DFT results

Compound  Symmetry  System  Method  Defect formation energy [eV]
Ba4 Li1 O12 Ta3  #229  neutral tantalum vacancy (V_Ta), relative to the pure elements, supercell of 40 atoms  PET-OMat-S (machine-learned potential)  15.64